Simulation summary

When an O atom (bonded to 2 In, 1 Ga and 1 Zn; 3.99 Å from the defect) at an O vacancy (charge 0; the missing O was bonded to 1 In, 1 Ga and 2 Zn; nearest metals Ga at 1.5 Å, Zn at 1.7 Å, In at 2.3 Å, Zn at 2.6 Å and Zn at 3.3 Å) in InGaZnO4 with an amorphous structure is calculated with LAK on r2SCAN geometries (remark: such values missed their lab check; a learned potential made the glass), the quadrupole coupling C_Q of ¹⁷O is -2.36 MHz.